DFT results

Task: estimate the hybrid DFT (HSE06) result for triclinic Ba₄BiSb₃O₁₀ (#1).
Answer: incompressibility 40 GPa

Task: estimate the PET-MAD-S 1.6 (machine-learned potential) result for tetragonal Ti₃Mo₂Pd (#123).
Answer: incompressibility 155 GPa

Q: What does MACE-MPA-0 (machine-learned potential) give for rhombohedral ScV₃O₆ (#146)?
A: The incompressibility is 190 GPa.

Q: What does DFT (PBEsol) give for tetragonal ScTiAg₈ (#83)?
A: The incompressibility is 122 GPa.

Q: What does HSE06+D3(BJ) give for triclinic Se₄I₄BrCl₃ (#1)?
A: The incompressibility is 10 GPa.

Task: estimate the DFT (PBEsol) result for tetragonal Ca₂CdSe₂F₂ (#115).
Answer: incompressibility 61 GPa

Task: estimate the PET-OMat-S (machine-learned potential) result for cubic NbIrTiAl (#216) (remark: not the ground state).
Answer: incompressibility 177 GPa

Task: estimate the PET-MAD-S 1.6 (machine-learned potential) result for SrLaAg2Pb2 (P-3m1).
Answer: incompressibility 47 GPa

Q: What does GFN1-xTB (tight binding) give for hexagonal Ti₃N (#182)?
A: The incompressibility is 183 GPa.

Task: estimate the PET-MAD-S 1.6 (machine-learned potential) result for rhombohedral PbGeSi₆ (#160).
Answer: incompressibility 73 GPa

Q: What does PET-OMat-S (machine-learned potential) give for tetragonal CaLa₂InN (#123)?
A: The incompressibility is 59 GPa.

Task: estimate the DFT (PBEsol) result for Sc3InB4 (Pmmm).
Answer: incompressibility 136 GPa

Q: What does MACE-MPA-0 (machine-learned potential) give for tetragonal HfZrAg (#129)?
A: The incompressibility is 102 GPa.

Task: estimate the PET-MAD-S 1.6 (machine-learned potential) result for PbSn4Se5 (C2/m).
Answer: incompressibility 49 GPa

Task: estimate the DFT (PBEsol) result for LiScSTe (P3m1).
Answer: incompressibility 46 GPa

Q: What does MACE-MPA-0 (machine-learned potential) give for tetragonal ZrAg₂Au (#139)?
A: The incompressibility is 114 GPa.

Task: estimate the DFT (r2SCAN) result for monoclinic Ba₃SrSn₂Te₆ (#8).
Answer: incompressibility 29 GPa

Task: estimate the hybrid DFT (HSE06) result for monoclinic AlNb₂MoW₂ (#12).
Answer: incompressibility 229 GPa

Task: estimate the DFT (PBEsol) result for rhombohedral Sc₂AsSe (#166).
Answer: incompressibility 90 GPa

Task: estimate the DFT (PBEsol) result for ZnIr2Sn2 (P-3m1).
Answer: incompressibility 159 GPa

Q: What does PET-OMat-S+D3(BJ) (machine-learned potential) give for trigonal Li₆PN (#164) ((2,2) superlattice)?
A: The incompressibility is 53 GPa.

Q: What does hybrid DFT (HSE06) give for TaIrPtZn (I-4m2)?
A: The incompressibility is 261 GPa.

Q: What does HISS give for tetragonal ZnSiN₂ (zinc silicon nitride) (#122)?
A: The incompressibility is 232 GPa.

Task: estimate the DFT (PBEsol) result for tetragonal In₂Ga₅As₇ (#119).
Answer: incompressibility 64 GPa